Calculated properties

Calculations on a random alloy of VMo0.75P0.25O5 (P4/n) with r²SCAN+U+rVV10 yield an average nearest-neighbor distance d(Mo–O) of 1.76 Å and an average nearest-neighbor distance d(P–O) of 1.54 Å.

With r²SCAN with HSE06 band edges, we obtain for a magnesium-on-germanium antisite defect (Mg_Ge) in tetragonal magnesium germanium arsenide (I-42d) (at the defect's most favorable μ limit) (remark: further charges may be stable) a formation energy at the VBM for charge state -1 of 2.32 eV and a formation energy at the VBM for charge state -2 of 2.81 eV.

Calculations on a nitrogen-on-germanium antisite defect (N_Ge) in tetragonal cadmium germanium nitride (I-42d) (equilibrated with the crystal's decomposition phases) with r²SCAN with HSE06 band edges yield a formation energy at the VBM for charge state +1 of 5.18 eV, a formation energy at the VBM for charge state 0 of 6.91 eV and a formation energy at the VBM for charge state -1 of 9.62 eV.

Calculations on the (10-11) surface of BaPdSb (P-6m2) (ending in Pd over Ba) with r²SCAN+rVV10 yield a work function φ of 3.47 eV.